{"compound": "zinc-blende aluminum monophosphide", "space_group": "F-43m", "system": "substitutional boron impurity at the aluminum site (B_{Al}), electrically neutral", "method": "HSE06 hybrid DFT", "distance from B to P (the 4 nearest P) [Å]": 2.08, "stretching force constant between B and P (the 4 nearest P) [eV/Å²]": 4.6}